Computed values

Calculations on TiNbMn2 (space group P4/mmm, tetragonal) with DFT-r2SCAN yield a site moments (Ti) of -0.45 μB, a site moments (Nb) of -0.34 μB and a site moments (Mn) of 0.86 μB.
Calculations on CuMg30MnO32 (space group P4/mmm, tetragonal) with r²SCAN+U yield an electrons per atom (filled shells, Cu 3d) of 9.3, a band centre from the valence band top (filled shells, Cu 3d) of -2.67 eV, an electrons per atom (filled shells, Mn 3d) of 5.2, a band centre from the valence band top (filled shells, Mn 3d) of -2.55 eV, an electrons per atom (filled shells, O 2p) of 5.5 and a band centre from the valence band top (filled shells, O 2p) of -3.65 eV.
With r²SCAN+U, we obtain for MnCr2MoO8 (space group Cmmm, orthorhombic) a wavelength (dip in reflectance) of 420 nm and a reflectance (dip in reflectance) of 20 %.
With DFT-r2SCAN, we obtain for ZrPtCuAl (space group F-43m) a formation energy of -0.8 eV/atom.